HSE06-D3(BJ)//r²SCAN+rVV10 with a ωB97M-V cluster correction predicts that the etch step (*Si)2(*SiH)Ge(OH) + H2O(g) + H2O(g) → (*Si)2Ge(OH)2 + *SiH2 + H2O(g) (H2O breaking the Ge-Si dimer bond, with a second H2O as the proton's relay) on Si0.5Ge0.5(100)-(2×1), with one H on each dimer atom (at the Ge that starts bonded to O at 1.81, Si at 2.40, Si at 2.41 and Si at 2.46 Å, whose 2.46 Å bond breaks, 1.22 nm² cell) (remark: not checked against measurements; one random arrangement of the alloy) has a co-adsorption energy of the two reactant molecules (negative if bound) of -0.91 eV, a ΔE (separated reactants → separated products) of -0.38 eV, a ΔE (separated reactants → adsorbed products) of -0.67 eV and an energy required to desorb the volatile reaction product of 0.29 eV.
rev-vdW-DF2 gives the reaction Al(N(CH3)2)3Cl* → Al(N(CH3)2)2Cl* + N(CH3)2* on Al-terminated NiAl(100) a transition-state Al–N bond length for the bond being broken of 3.02 Å, a magnitude of the TS imaginary frequency with the slab atoms held fixed of 126 1/cm, a net Bader charge of the adsorbate at the transition state of -1.84 e and a ZPE(TS) − ZPE(reactant state) of -0.07 eV.
ωB97M-V/SMD//B3LYP-D4 gives the aqueous Al–N cleavage intermediate of AlF2(H2O)-NHAl(OH)2(H2O) (cluster model for AlN) with H3PO4 as the attacking reagent (3 further explicit waters, etchant at 1 mol/L, a path on which the metal first binds the new group; at this point: with the bond whole and a new group other than water on the metal) a WBI of the Al–N bond to the leaving group of 0.40, an IAO-derived charge of the aluminum center of 1.48 e and a charge of the departing N atom in the intrinsic atomic orbital basis of -1.04 e.
r²SCAN+rVV10 predicts that the band of the symmetric C-H stretch of CH3 bonded to N (6 modes per cell) at the reacting site after the step Ge-H* + Hf(NMe2)4 → Ge-Hf(NMe2)3* + HNMe2 on Ge(100)-(2×1), with one H on each dimer atom (1.3 nm² cell) (remark: not checked against measurements; the product may have lower forms) has an out-of-plane IR intensity per cell of 79 km/mol.
HSE gives Na_{i} in cubic lanthanum oxide (space group Ia-3) (remark: a lower state may be missing; this method missed its lab check) a most positive thermodynamically stable charge state of 1 e and a lowest charge state that is stable of 0.00 e.
r²SCAN+rVV10 predicts that the band of the umbrella of CH3 bonded to N (mixed with the antisymmetric deformation of CH3 bonded to N; antisymmetric deformation of CH3 bonded to Si; 2 modes per cell) at the reacting site after the step SiMe3(NMe2) → SiMe3* + NMe2* on adsorbate-free (-111) face of monoclinic-phase ZrO2 (computational cell 1.3 nm² in area) (remark: such values missed their lab check in r2SCAN+rVV10; the product may have lower forms) has a lowest harmonic normal-mode frequency within the band of 1424 1/cm and a highest harmonic normal-mode frequency within the band of 1449 1/cm.
r²SCAN on HSE06 geometries gives W_{Hf} in HfZrO4 (HZO) (space group Pc) (polar orthorhombic phase, Hf and Zr in alternate (001) planes, charge -2, spin 1, about C1 symmetry, nucleus: Zr with 7 O at 2.06 to 2.33 Å and 1 W at 2.87 Å, 2.87 Å from the atom with the most spin) (remark: not checked against measurements; this charge is never the stable one) a ⁹¹Zr nuclear quadrupole coupling constant (NQCC) of 27.2 MHz.
r²SCAN ΔSCF gives a Ga atom (with a share of the trapped electrons; neighbours O at 1.91, 1.92 and 1.95 Å; nearest metal In at 2.67 Å; 1.71 Å from the defect) at an O vacancy with one H 3.5 Å away (charge -1; as H on metal; the missing O was bonded to 1 In and 2 Ga; the metals nearest to the vacant site are In at 1.5 Å, Ga at 1.7 Å, In at 2.6 Å, Ga at 2.9 Å and Ga at 3.2 Å) in In-Ga-Zn oxide (amorphous, 1:2:1 metal atomic ratio) (remark: not checked against measurements; a learned potential made the glass; metals trap two of the electrons, and in HSE06 such forms are almost never as stable as charge +1; without the cell's charged background, about 0.2 eV higher per unit of positive charge) a core-electron binding energy shift ΔCEBE of Ga 2p from the Ga mean in the defect-free film of -0.74 eV.
HSE predicts that Fe on Si's site in 3C-SiC (space group F-43m) (3C polytype, charge -1, spin 5/2, about Td symmetry, nucleus: Fe with 4 C at 2.00 to 2.01 Å, part of the defect and with the most spin) (remark: transition-metal guests' couplings missed their lab check; the orbital term is left out, and may be large) has a ⁵⁷Fe Fermi contact coupling of -10.6 MHz and an axial component T of the ⁵⁷Fe hyperfine tensor (A∥ = a_iso + 2T) of 0.00 MHz.
GGA-PBEsol gives bulk diffusion of H in Cu (remark: the same calculation in r2SCAN missed its lab check) an interstitial H hop barrier of 0.40 eV.
a collision-limit estimate on r²SCAN-D4//PBE0-D3(BJ) predicts that the gas-phase reaction LaCp2Ph → LaCp2 + Ph (remark: not checked against measurements) has an upper limit of log10 k∞ (k∞ in s⁻¹) at 200 °C of -13.5, an upper limit of log10 k∞ (k∞ in s⁻¹) at 300 °C of -7.7 and an upper limit of log10 k∞ (k∞ in s⁻¹) at 400 °C of -3.6.
B3LYP-D4/C-PCM predicts that IM2 in H2O-driven scission of the Si–Ge bond of the SiGe model cluster Si(GeH3)(OH)2–GeH3 in water (4 further explicit waters, in pure water, associative path; at this point: with the bond broken and a new group on the center) has a d(Si–Ge) for the bond to the leaving group of 4.300 Å.
r²SCAN+rVV10 on rescaled r²SCAN geometries predicts that S at a vacancy trap on the N sublattice of TaN (tantalum nitride) (space group P-62m) (5 Ta and 2 N around the S atom, energy to form the vacancy counted, S2 gas as the S source, removed N placed in a pure N reservoir) (remark: not checked against measurements) has a dissolution energy neglecting zero-point vibrations of 3.56 eV and a solution energy with zero-point vibrational energy (ZPVE) evaluated at the r2SCAN level of 3.62 eV.
r²SCAN+rVV10 predicts that the reaction Al-N + H2 → Al-H + H-N of one molecule with one Al-N bond in amorphous Al3O3N (at one 2.04 Å bond picked for a low transition state, with the attacked Al bonded to 1 O and 3 N, and the leaving N to 4 Al at angles of 107°, 110° and 112° to the bond, at the transition state) (remark: a learned potential made the glass; other bonds change too) has a partial-Hessian imaginary frequency (remaining host atoms fixed) of 80 1/cm, a distance of the departing nitrogen atom from the attacked aluminum atom of 2.87 Å, a separation between the Al under attack and the incoming molecule's attacking H of 1.86 Å, an interatomic distance between the reacting molecule's attacking H and the migrating H of 0.79 Å and a distance between the leaving-group nitrogen and the transferring hydrogen of 1.89 Å.
LAK on r²SCAN geometries predicts that Si (Fd-3m) with Se on 1.56% of the Si sites (7.7×10²⁰ cm⁻³) (periodic array of neutral dopants, at the undoped r2SCAN lattice, no spin-orbit coupling) (remark: not checked against measurements; its carriers are neither clearly free nor bound; the conduction band edge is ill-defined) has a doping-induced shift of the lowest level of the split conduction band edge of -0.275 eV, a spectral weight of the lowest level of the split conduction band edge of 48 %, a shift of the second-lowest split CBM level upon doping of 0.002 eV, a spectral weight (split conduction band edge, 2nd-lowest level) of 26 %, a shift of the third-lowest component of the split CBM relative to the undoped CBM of 0.263 eV and a weight of the third-lowest level split from the CBM of 23 %.
HSE gives the Ag_{Zn}-Li_{Zn} complex in wurtzite zinc oxide (space group P63mc) (charge 0, spin 1, about Cs symmetry, nucleus: Zn with 4 O at 1.92 to 2.01 Å, 3.34 Å from the atom with the most spin, mean of 2 alike) a net unpaired spin inside the atomic Voronoi polyhedron of 0.004 electrons, a site-projected net spin of s character (PAW sphere) of -0.002 electrons, a spin-up minus spin-down p occupation in the atom's PAW sphere of -0.003 electrons and a N_d↑ − N_d↓ in the atom's PAW sphere of 0.009 electrons.